compound; space group; functional; remark; CBM effective mass [mₑ]
Cu2CoIrS4; Pm; N12; doubtful; 0.49